r²SCAN run on 3C-SiC [F-43m], vacancy of C next to interstitial H, 3C polytype, charge +1, Cs but nearly C2v symmetry, local vibrational mode: the 2nd highest of 2, a bend or wag of H across its bonds to Si and Si (remark: may lie within the host's longitudinal optical band) finished: KE(defect H)/KE(mode) = 0.74, angle of the mode eigenvector to a ⟨100⟩ axis at the defect's hydrogen atom = 9 deg
r²SCAN run on gallium nitride, defect pair of Be at the Ga position and P at the N position, charge +1, C1 symmetry, local vibrational mode: the 3rd highest of 8, mainly a stretch of P-Be, in a phonon gap finished: KE(defect Be)/KE(mode) = 0.27, mode kinetic energy fraction on N at 1.73 Å from the defect's Be = 0.26, fraction of the mode's kinetic energy on a nearby N atom = 0.14, fractional contribution to the mode kinetic energy from a P neighbour 2.14 Å away from the Be of the defect = 0.12, angle between the c axis and the displacement of the defect Be atom = 82 deg
r²SCAN run on zinc-blende InP [F-43m], Cd on In's site next to Si on In's site, charge 0, Cs symmetry, local vibrational mode: the 3rd highest of 8 found about its light atoms (remark: further local modes may be missing) finished: KE(defect Si)/KE(mode) = 0.59, squared amplitude of the normalised mass-weighted eigenvector on a P atom 2.32 Å from the defect Si, larger of 2 such values = 0.19, lesser of the fractional contributions to the mode kinetic energy from the 2 P neighbours 2.32 Å away from the Si of the defect = 0.17, angle of the mode eigenvector to a ⟨110⟩ axis at the defect's silicon atom = 2 deg